DFT results

According to r2SCAN meta-GGA, Li(C) in zinc-blende SiC has a Bader charge of the Li atom (defect charge +3) of 0.81 e and a Bader charge of the Li atom (defect charge +2) of 0.81 e.